{"formula": "OH-containing Si_3≡Si dangling-bond site near the Al2O3/Si(001) interface", "case": "interface 2 (lower Si(001) face in contact with Al2O3), 0.6 Å into the Si", "xc": "HISS", "remark": "one site in one model; shallow levels aren't counted; a lower structure may be missing; its depth differs with its charge", "charge state of lowest formation energy over the whole Si band gap [e]": 0.00}
{"formula": "Si dangling bond plus Br, back-bonded to two Si and one O, near the interface of a HfO2/SiO2 stack on Si(001)", "case": "interface 4 (lower Si(001) face in contact with SiO2), 0.5 Å into the Si", "xc": "HSE", "remark": "one site in one model; shallow levels aren't counted; a lower structure may be missing; its depth differs with its charge", "charge state of lowest formation energy over the whole Si band gap [e]": 0.00}
{"formula": "a Si vacancy with added 4 H near the interface of Si3N4 on Si(001)", "case": "1.2 Å into the Si from interface 1", "xc": "HSE", "remark": "one site in one model; shallow levels aren't counted", "charge state of lowest formation energy over the whole Si band gap [e]": 0.00}
{"formula": "Si dangling bond with O_3 back-bonding and an added F, near the SiO2-on-Si(111) interface", "case": "4.8 Å deep in a-SiO2, measured from interface 2", "xc": "HISS", "remark": "one site in one model; shallow levels aren't counted; a lower structure may be missing", "charge state of lowest formation energy over the whole Si band gap [e]": 0.00}